Simulation summary

1. Ruddlesden-Popper barium orthostannate: r²SCAN occupation n_2p per O atom 5.3, centre of gravity of the occupied O 2p states with respect to the top of the valence band -1.34 eV
2. rhombohedral PtSrSi2 [R-3m]: r²SCAN occupation n_5d per Pt atom 9.0, centroid of the occupied Pt 5d PDOS (E_F = 0) -4.43 eV, occupation n_3p per Si atom 3.1, centroid of the occupied Si 3p PDOS (E_F = 0) -3.40 eV
3. tetragonal ScLaB12 [P4/mmm]: r²SCAN occupation n_5d per La atom 1.6, centroid of the occupied La 5d PDOS (E_F = 0) -5.05 eV, occupation n_4f per La atom 0.3, centroid of the occupied La 4f PDOS (E_F = 0) -2.82 eV, occupation n_3d per Sc atom 1.5, centroid of the occupied Sc 3d PDOS (E_F = 0) -2.71 eV
4. trigonal GaPbKF6 [P312]: r²SCAN occupation n_4s per Ga atom 0.4, centre of gravity of the occupied Ga 4s states with respect to the top of the valence band -5.63 eV, occupation n_4p per Ga atom 0.6, centre of gravity of the occupied Ga 4p states with respect to the top of the valence band -3.91 eV, occupation n_2p per F atom 5.6, centre of gravity of the occupied F 2p states with respect to the top of the valence band -2.48 eV
5. tetragonal Ga5CoTa [P4/mmm]: r²SCAN occupation n_5d per Ta atom 4.2, centroid of the occupied Ta 5d PDOS (E_F = 0) -3.22 eV, occupation n_3d per Co atom 8.1, centroid of the occupied Co 3d PDOS (E_F = 0) -2.13 eV, occupation n_4s per Ga atom 1.0, centroid of the occupied Ga 4s PDOS (E_F = 0) -7.51 eV
6. cubic PtPdSr6Ba2 [Fm-3m]: r²SCAN occupation n_5p per Ba atom 6.0, centroid of the occupied Ba 5p PDOS (E_F = 0) -14.90 eV, occupation n_4d per Pd atom 9.8, centroid of the occupied Pd 4d PDOS (E_F = 0) -2.72 eV, occupation n_5d per Pt atom 9.6, centroid of the occupied Pt 5d PDOS (E_F = 0) -2.86 eV
7. rhombohedral Ir3EuGe7 [R-3c]: r²SCAN occupation n_5d per Eu atom 2.0, centroid of the occupied Eu 5d PDOS (E_F = 0) -4.20 eV, occupation n_4f per Eu atom 6.7, centroid of the occupied Eu 4f PDOS (E_F = 0) -0.51 eV, occupation n_5d per Ir atom 8.0, centroid of the occupied Ir 5d PDOS (E_F = 0) -3.25 eV
8. tetragonal ordered Hf0.5Ti2.5Fe2 [P4/mmm]: r²SCAN occupation n_5d per Hf atom 3.4, centroid of the occupied Hf 5d PDOS (E_F = 0) -1.41 eV, occupation n_3d per Ti atom 2.9, centroid of the occupied Ti 3d PDOS (E_F = 0) -2.14 eV, occupation n_3d per Fe atom 7.0, centroid of the occupied Fe 3d PDOS (E_F = 0) -1.96 eV
9. monoclinic Pu2Br2Cl3 [C2/m]: r²SCAN+U occupation n_6d per Pu atom 1.5, occupation n_5f per Pu atom 5.6, centroid of the occupied Pu 5f PDOS (E_F = 0) -1.40 eV, occupation n_4p per Br atom 5.3, centroid of the occupied Br 4p PDOS (E_F = 0) -4.22 eV, occupation n_3p per Cl atom 5.3
10. monoclinic YPb2SbO6 [C2/m]: r²SCAN occupation n_5s per Sb atom 0.7, centre of gravity of the occupied Sb 5s states with respect to the top of the valence band -7.85 eV, occupation n_5p per Sb atom 1.0, centre of gravity of the occupied Sb 5p states with respect to the top of the valence band -4.59 eV, occupation n_2p per O atom 5.0, centre of gravity of the occupied O 2p states with respect to the top of the valence band -2.27 eV
11. monoclinic C2H4N6O2 [C2/c]: r²SCAN+rVV10 occupation n_2p per N atom 3.2, centre of gravity of the occupied N 2p states with respect to the top of the valence band -5.65 eV
12. orthorhombic Fe4U3Ge4 [Immm]: r²SCAN occupation n_6d per U atom 3.0, centroid of the occupied U 6d PDOS (E_F = 0) -2.74 eV, occupation n_5f per U atom 2.9, centroid of the occupied U 5f PDOS (E_F = 0) -0.58 eV, occupation n_3d per Fe atom 6.7, centroid of the occupied Fe 3d PDOS (E_F = 0) -2.54 eV